We ran HSE06 on ordered CdS0.5Se0.25Te0.25 (#121) and found that its theoretical band gap is 1.57 eV. When Cs2P2SO5 (#44) ((001) plane strained biaxially by +1%) is calculated with PBEsol, the volume per atom is 23.7 Å³ per atom. We ran PBEsol on RbNiSbF6 (#143) and found that its G_VRH is 11.32 GPa, its Hill Young's modulus EH is 29.24 GPa, its single-crystal elastic constant C11 is 56.76 GPa, its single-crystal elastic constant C12 is 34.30 GPa, its single-crystal elastic constant C13 is 12.70 GPa and its single-crystal elastic constant C33 is 19.83 GPa. We ran r2SCAN on BeZn2Te3 (#156) (under 2 GPa) (remark: without LO-TO splitting) and found that its highest Γ-point phonon frequency is 479 1/cm. When BaAgSeF (P4/nmm) is calculated with M06-SX, the theoretical band gap is 2.40 eV. We ran r2SCAN on Na2AgAsO4 (#82) and found that its conduction-band effective mass is 0.41 mₑ. We ran SevenNet-l3i5 (machine-learned potential) on Zn5Ag3Al4 (#8) and found that its G_VRH is 14.13 GPa, its Hill Young's modulus EH is 39.84 GPa, its max. Γ phonon freq. (computed cell) is 251.4 1/cm, its Poisson's ratio (Voigt–Reuss–Hill average) is 0.410, its polycrystalline P-wave velocity is 3.805 km s⁻¹ and its shear sound speed (polycrystalline) is 1.488 km s⁻¹. We ran r²SCAN+rVV10 on Ga2Se2Te (R-3m) (+1% biaxial strain in the (0001) plane) and found that its frequency of the lowest Γ-point optical mode (negative values denote imaginary frequencies) is -55.12 1/cm. When In3SbSe2 (#139) (+0.8% [110] uniaxial strain) is calculated with LDA, the theoretical band gap is 0.00 eV. We ran Stillinger-Weber (force field) on ordered Cd0.8Zn0.2Se0.2Te0.8 (#119) and found that its volume per atom is 31.5 Å³ per atom. When Cs2KNaOI2 (Immm) (+1.2% biaxial strain in the (001) plane) is calculated with PBEsol, the frequency of the lowest Γ-point optical mode (negative values denote imaginary frequencies) is 24.63 1/cm, the average high-frequency dielectric constant is 3.251 and the polarization-averaged long-wavelength refractive index is 1.803. When PbSO (#18) is calculated with rev-vdW-DF2 (remark: doubtful: it includes the strain energy of another functional's geometry), the E_f is -0.65 eV/atom.